Simulation summary

| Formula | Symmetry | System | Functional | Density-of-states mass of the holes in HSE06 [mₑ] |
|---|---|---|---|---|
| Ag₂GeS₃ | #36 | - | HSE06 with spin-orbit coupling where it matters, at 300 K | 1.78 |
| silver aluminum telluride (AgAlTe₂) | #122 | - | HSE06 with spin-orbit coupling where it matters, at 300 K | 0.47 |
| kesterite Ag₂ZnGeS₄ | - | - | HSE06 with spin-orbit coupling where it matters, at 300 K | 1.30 |
| wurtzite-stannite Cu2CdGeS4 | Pmn21 | - | HSE06 with spin-orbit coupling where it matters, at 300 K | 1.07 |
| CdSc2Se4 | Fd-3m | - | HSE06 with spin-orbit coupling where it matters, at 300 K | 0.97 |
| Ag2MgGeO4 | I-4 | - | HSE06 with spin-orbit coupling where it matters, at 300 K | 8.64 |
| HgCd₂Te₃ | #9 | - | HSE06 with spin-orbit coupling where it matters, at 300 K | 0.71 |
| Ba₂Ge₂Te₅ | #33 | - | HSE06 with spin-orbit coupling where it matters, at 300 K | 1.86 |
| zinc oxide (ZnO) | #216 | - | HSE06 with spin-orbit coupling where it matters, at 300 K | 2.88 |
| Be15SnTe8S8 | C2 | carriers: holes | HSE06 with spin-orbit coupling where it matters, at 300 K | 2.13 |
| CuCdGaS3 | Cm | - | HSE06 with spin-orbit coupling where it matters, at 300 K | 1.93 |
| In2AlP3 | I-4m2 | - | HSE06 with spin-orbit coupling where it matters, at 300 K | 0.55 |
| In2GeTe | I-42d | - | HSE06 with spin-orbit coupling where it matters, at 300 K | 0.29 |
| thallium gallium telluride (TlGaTe₂) | #140 | - | HSE06 with spin-orbit coupling where it matters, at 300 K | 0.92 |
| InAlP2 | P-4m2 | - | HSE06 with spin-orbit coupling where it matters, at 300 K | 0.59 |
| ordered Ba₀.₅Ca₀.₅Te₂ | #125 | - | HSE06 with spin-orbit coupling where it matters, at 300 K | 0.46 |